First-principles data

| crystal | case | method | remark | result |
|---|---|---|---|---|
| cubic BN | interstitial H (Hᵢ), charge -1, atom: B with 1 H at 1.18 Å and 4 N at 1.57 to 1.98 Å, 1.2 Å from the defect | r²SCAN ΔSCF | such values missed their lab check, which had only other elements | B 1s binding energy shift with respect to the pristine bulk -1.77 eV; initial-state B 1s binding-energy shift with respect to the pristine crystal -1.34 eV; final-state relaxation contribution to the B 1s BE shift from the perfect-lattice value -0.43 eV |
| 4H-SiC | O-B pair (Oᵢ–B_Si), 4H polytype, charge -1, on the Si site with 4 C at 1.89 to 1.90 Å, atom: B with 1 O at 1.43 Å and 3 C at 1.73 to 1.75 Å, part of the defect | HSE06 ΔSCF on r²SCAN geometries | such values missed their lab check, which had only other elements | B 1s core-level binding energy shift relative to substitutional B on the Si site in charge state -1 0.23 eV |